Calculated properties

At the r2SCAN+rVV10 level, the reaction Si-O + HBr → Si-Br + H-O of one molecule with one Si-O bond in phosphosilicate glass with one P to eight Si (modelled as Si32P4O74) (at one 1.63 Å bond picked for a low transition state, with the attacked Si bonded to 4 O, and the leaving O to 2 Si at an angle of 126° to the bond, at the transition state) (remark: the glass is a bond-switching model; the attacked bond doesn't fully break) shows a d(Si–O) between the attacked and leaving atoms of 1.78 Å, a distance of the molecule's bromine atom from the attacked silicon atom of 2.87 Å, a Br–H distance (Br from the molecule, H the transferred atom) of 1.88 Å and a distance d(O–H) between the leaving and transferred atoms of 1.06 Å.
At the r2SCAN+rVV10 level, the reaction Si-O + HBr → Si-Br + H-O of one molecule with one Si-O bond in p-OSG (SiCOH) with 2 CH3 per 3 Si (cell composition Si27C18O45H54) (at one 1.63 Å bond picked for a low product, with the attacked Si bonded to 3 O and 1 C, and the leaving O to 2 Si at an angle of 151° to the bond, with the molecule beside it, before it reacts) (remark: the glass is a bond-switching model) shows a d(Si–O) between the attacked and leaving atoms of 1.65 Å, a distance of the molecule's bromine atom from the attacked silicon atom of 4.21 Å, a Br–H distance (Br from the molecule, H the transferred atom) of 1.45 Å and a distance d(O–H) between the leaving and transferred atoms of 1.88 Å.
At the r2SCAN+rVV10 level, the reaction Si-O + NH3 → Si-NH2 + H-O of one molecule with one Si-O bond in Si22C22O33H66 supercell representing low-k OSG (SiCOH) with one terminal methyl per Si (at one 1.63 Å bond picked for a low transition state, with the attacked Si bonded to 3 O and 1 C, and the leaving O to 2 Si at an angle of 140° to the bond, with the molecule beside it, before it reacts) (remark: the glass is a bond-switching model; other bonds change too) shows a d(Si–O) between the attacked and leaving atoms of 1.63 Å, a distance of the molecule's nitrogen atom from the attacked silicon atom of 3.43 Å, a N–H distance (N from the molecule, H the transferred atom) of 1.02 Å and a distance d(O–H) between the leaving and transferred atoms of 3.15 Å.
At the r2SCAN+rVV10 level, the reaction Si-O + H2O → Si-OH + H-O of one molecule with one Si-O bond in amorphous SiOCN with 11 at.% H (Si40O40N18C10H14 model) (at one 1.68 Å bond picked for a low transition state, with the attacked Si bonded to 2 O and 2 C, and the leaving O to 2 Si at an angle of 133° to the bond, in the product) (remark: the glass is a bond-switching model; the attacked bond doesn't fully break) shows a d(Si–O) between the attacked and leaving atoms of 2.11 Å, a distance of the molecule's oxygen atom from the attacked silicon atom of 1.71 Å, an O–H distance (O from the molecule, H the transferred atom) of 1.87 Å and a distance d(O–H) between the leaving and transferred atoms of 0.97 Å.
At the r2SCAN+rVV10 level, the reaction Si-O + H2O → Si-OH + H-O of one molecule with one Si-O bond in fluorosilicate glass (SiOF) with 7% F (modelled as Si36F8O68) (at one 1.62 Å bond picked as typical, with the attacked Si bonded to 4 O, and the leaving O to 2 Si at an angle of 135° to the bond, with the molecule beside it, before it reacts) (remark: the glass is a bond-switching model) shows a d(Si–O) between the attacked and leaving atoms of 1.62 Å, a distance of the molecule's oxygen atom from the attacked silicon atom of 3.71 Å, an O–H distance (O from the molecule, H the transferred atom) of 0.97 Å and a distance d(O–H) between the leaving and transferred atoms of 3.68 Å.
According to r2SCAN+rVV10, the reaction Si-O + HF → Si-F + H-O of one molecule with one Si-O bond in densified vitreous SiO2 (at one 1.62 Å bond picked as typical, with the attacked Si bonded to 4 O, and the leaving O to 2 Si at an angle of 139° to the bond, with the molecule beside it, before it reacts) (remark: the glass is a bond-switching model) has a d(Si–O) between the attacked and leaving atoms of 1.63 Å, a distance of the molecule's fluorine atom from the attacked silicon atom of 4.66 Å, a F–H distance (F from the molecule, H the transferred atom) of 0.94 Å and a distance d(O–H) between the leaving and transferred atoms of 3.17 Å.
At the r2SCAN+rVV10 level, the reaction Si-O + HCl → Si-Cl + H-O of one molecule with one Si-O bond in organosilicate glass (SiCOH) with 25% of its bridges as Si-CH2-Si (Si32C16O48H32 model) (at one 1.63 Å bond picked for a low product, with the attacked Si bonded to 3 O and 1 C, and the leaving O to 2 Si at an angle of 148° to the bond, at the transition state) (remark: the glass is a bond-switching model) shows a d(Si–O) between the attacked and leaving atoms of 2.14 Å, a distance of the molecule's chlorine atom from the attacked silicon atom of 2.31 Å, a Cl–H distance (Cl from the molecule, H the transferred atom) of 2.05 Å and a distance d(O–H) between the leaving and transferred atoms of 0.99 Å.
At the r2SCAN+rVV10 level, the reaction Si-O + HCl → Si-Cl + H-O of one molecule with one Si-O bond in a-SiO2 with OH:Si = 1:6 (Si36O75H6 cell) (at one 1.61 Å bond picked for a low product, with the attacked Si bonded to 4 O, and the leaving O to 2 Si at an angle of 141° to the bond, with the molecule beside it, before it reacts) (remark: the glass is a bond-switching model) shows a d(Si–O) between the attacked and leaving atoms of 1.62 Å, a distance of the molecule's chlorine atom from the attacked silicon atom of 3.68 Å, a Cl–H distance (Cl from the molecule, H the transferred atom) of 1.28 Å and a distance d(O–H) between the leaving and transferred atoms of 2.16 Å.